We ran GLLB-SC on MgTa$_{2}$O$_{6}$ (P4$_{2}$/mnm) (at 8 gigapascals) and found that its m$_{h}$* (harmonic average over directions) is 2.150 m_0.